compound & symmetry & case & theory & result \\
\hline
Al4P3As & R3m & (0001)-plane biaxial strain: -1% & DFT-PBEsol & energy relative to the unstrained structure 2.463 meV per atom; average of the two in-plane principal stresses (tension taken as positive) -1.846 GPa \\
ReTiMoS6 & P3m1 & - & LDA+SOC & D(E) averaged from about 0.2 eV below to about 0.2 eV above E_F 0.495 states/eV per atom; largest atomic spin magnetic moment 0.002 Bohr magnetons \\
RbGaBr2Cl & P-1 & - & DFT (LDA) & electron band mass 0.77 m₀ \\
Na2RuBr6 & Fm-3m & - & DFT (LDA) & net spin moment 0.22 Bohr magnetons per atom \\